Task: estimate the rev-vdW-DF2 result for C8H4I2O2 (C2/c, no. 15) (remark: doubtful: it includes the strain energy of another functional's geometry).
Answer: formation enthalpy -0.07 eV per atom

Q: What does rev-vdW-DF2 give for SnMo3S2Se4Te2 (P3m1, no. 156)?
A: The formation enthalpy is -0.55 eV per atom.

Task: estimate the mBEEF result for Fe5B2 (Cmmm, no. 65) (remark: doubtful: it includes the strain energy of another functional's geometry).
Answer: formation enthalpy -0.19 eV per atom

Task: estimate the vdW-DF3-opt1 result for In5P2BiSb2 (R3m, no. 160) (remark: doubtful: it includes the strain energy of another functional's geometry).
Answer: formation enthalpy -0.05 eV per atom

Q: What does PET-OMat-S (machine-learned potential) give for PuPd3C (Pm-3m, no. 221)?
A: The formation enthalpy is -0.05 eV per atom.

Task: estimate the DFT-LDA result for BaLi2GeS4 (P-421m, no. 113) (remark: doubtful: it includes the strain energy of another functional's geometry).
Answer: formation enthalpy -1.08 eV per atom

Task: estimate the SevenNet-l3i5 (machine-learned potential) result for C16H8F2N2Te2 (P21/c, no. 14) (remark: doubtful: it includes the strain energy of another functional's geometry).
Answer: formation enthalpy -0.09 eV per atom

Task: estimate the MS0 result for Ag7In2 (P-3m1, no. 164) (remark: doubtful: it includes the strain energy of another functional's geometry).
Answer: formation enthalpy -0.05 eV per atom